Computed values

[GGA-PBEsol] W8SiC3 (space group R-3m): atomic volume = 13.2 A^3/atom
[PET-OMat-S (machine-learned potential)] Ga4InAs3P2 (space group R3m): bulk modulus B = 62 GPa